DFT results

We ran DD-PBE0 on the Cl_O defect in a-In-Ga-O (In/Ga = 1/5) (at an O site originally bonded to Ga at 1.85 Å, Ga at 1.90 Å, Ga at 1.91 Å) (remark: a learned potential made the glass; not checked against measurements; one site in one model; includes a lasting rearrangement of the glass) and found that its energy change on filling the oxygen vacancy from ½Cl2 (charge 0 before and +1 after, Fermi level at the conduction band edge, negative if favourable) is -0.53 eV and its energy change on filling the oxygen vacancy from ½Cl2 (charge +2 before and +1 after, Fermi level at the conduction band edge, negative if favourable) is -2.07 eV.